{"formula": "trigonal ordered MgSe₀.₅Te₀.₅", "sg": "P3m1", "case": "-1.5% biaxial strain in the (0001) plane", "xc": "QSGW", "calculated lowest direct bandgap [eV]": 3.664}
{"formula": "orthorhombic RuV₂TiN₂", "sg": "Imm2", "xc": "hybrid DFT (HSE06)", "ΔH_f [eV/atom]": -0.85}
{"formula": "Al7P4SbAs2", "sg": "P1", "xc": "DFT (PBEsol)", "bulk elastic modulus [GPa]": 77}
{"formula": "MgZn2SSe2", "sg": "I-4m2", "xc": "DFT (PBEsol)", "C13 [GPa]": 52.59, "C33 [GPa]": 85.84, "C44 [GPa]": 28.33, "ν_VRH": 0.337, "polycrystalline longitudinal elastic wave velocity v_l [km s⁻¹]": 4.676, "transverse wave speed c_T in a polycrystalline solid [km s⁻¹]": 2.318}
{"formula": "hexagonal Cu₅Pd", "sg": "P6̄2m", "case": "on the lattice of PdZn5", "xc": "DFT (PBEsol)", "ab-plane electron-phonon resistivity at 300 K [uOhm cm]": 4.648, "phonon-limited resistivity along the c axis at 300 K [uOhm cm]": 5.555, "dimensionless electron–phonon coupling λ_el-ph": 0.210, "mean free path of electrons at 300 K [nm]": 18.34}
{"formula": "tetragonal In₃Ag", "sg": "P4/mmm", "xc": "HSEsol+SOC", "remark": "doubtful", "D(E) averaged from about 0.2 eV below to about 0.2 eV above E_F [states/eV per atom]": 0.309}
{"formula": "monoclinic Zn₂CaPCl₃", "sg": "Pm", "xc": "DFT (PBEsol)", "remark": "doubtful", "hole conductivity effective mass (directional harmonic mean) [m_0]": 0.377}
{"formula": "trigonal Al₃CuIrMo₃", "sg": "P3m1", "xc": "PET-OMAD-S (machine-learned potential)", "remark": "without LO-TO splitting", "highest-frequency Γ mode without LO–TO splitting [1/cm]": 365}
{"formula": "tetragonal Zn₂RuZr", "sg": "P4/mmm", "xc": "DFT (r2SCAN)", "D(E) averaged from about 0.2 eV below to about 0.2 eV above E_F [states/eV per atom]": 0.554, "⟨v_F⟩ [10⁵ m/s]": 5.075, "intraband plasma frequency ω_p (isotropic average) [eV]": 5.884, "ab-plane unscreened plasma frequency [eV]": 6.341, "free-carrier plasma energy in the c direction [eV]": 4.843, "mean ρ_0 × λ over crystal directions [10⁻¹⁶ Ω m²]": 9.278}
{"formula": "tetragonal Pd₃Zn", "sg": "I4/mmm", "xc": "OFR2", "D(E) averaged from about 0.2 eV below to about 0.2 eV above E_F [states/eV per atom]": 0.837, "⟨v_F⟩ [10⁵ m/s]": 2.754}
{"formula": "trigonal AlBN₂", "sg": "P3m1", "case": "+6.75% shear strain between [11-20] and [1-100]", "xc": "DFT (r2SCAN)", "energy difference ΔE with respect to the unstrained lattice [meV atom⁻¹]": 14.22, "τ [GPa]": 6.984}
{"formula": "Ni3Al", "sg": "Fm-3m", "xc": "hybrid DFT (HSE06)", "lowest Γ-point phonon frequency excluding acoustic modes (imaginary reported as negative) [1/cm]": 197.2}
{"formula": "monoclinic NbSO", "sg": "Pm", "xc": "DFT (r2SCAN)", "remark": "doubtful: it includes the strain energy of another functional's geometry", "ΔH_f [eV/atom]": -1.82}
{"formula": "orthorhombic Pb₂PtCaO₆", "sg": "Cmmm", "case": "at 5 GPa", "xc": "PET-OMat-S (machine-learned potential)", "average volume per atom [Å³/atom]": 14.2}
{"formula": "cubic BiIrZr", "sg": "F4̄3m", "xc": "DFT (PBEsol)", "remark": "without LO-TO splitting", "highest-frequency Γ mode without LO–TO splitting [1/cm]": 182}
{"formula": "monoclinic Zr₄CN₂O", "sg": "P2/m", "xc": "DFT (LDA)", "D(E) averaged from about 0.2 eV below to about 0.2 eV above E_F [states/eV per atom]": 0.298}
{"formula": "cubic HgMgLiP", "sg": "F4̄3m", "xc": "hybrid DFT (HSE06)", "calculated lowest direct bandgap [eV]": 0.380}
{"formula": "rhombohedral ordered Sn₀.₂Ge₀.₁Si₀.₇", "sg": "R3m", "xc": "DFT (r2SCAN)", "remark": "doubtful: the gap is so narrow that the bands may be inverted", "hole conductivity effective mass (directional harmonic mean) [m_0]": 0.172}
{"formula": "AlGaSe2", "sg": "Cm", "xc": "HSE06+D3(BJ)", "bulk elastic modulus [GPa]": 33}
{"formula": "BeB2C2", "sg": "Pnnm", "xc": "SCAN0", "calculated lowest direct bandgap [eV]": 3.600}
{"formula": "trigonal ordered Cd₀.₂₅Zn₀.₇₅Se₀.₇₅Te₀.₂₅", "sg": "P3m1", "case": "+1.5% uniaxial strain along [11-20]", "xc": "WC", "energy difference ΔE with respect to the unstrained lattice [meV atom⁻¹]": 0.724, "uniaxial tensile stress (negative in compression) [GPa]": 0.681}
{"formula": "tetragonal Au₂MgSe₄", "sg": "I4₁/a", "xc": "MACE-MPA-0 (machine-learned potential)", "ΔH_f [eV/atom]": -0.33}
{"formula": "ScMnCo4", "sg": "F-43m", "xc": "DFT (PBEsol)", "bulk elastic modulus [GPa]": 166}
{"formula": "orthorhombic perovskite InYO₃", "case": "-0.8% biaxial strain in the (010) plane", "xc": "r²SCAN+D3(BJ)", "energy difference ΔE with respect to the unstrained lattice [meV atom⁻¹]": 1.352, "average in-plane normal stress (+ tensile, − compressive) [GPa]": -2.124}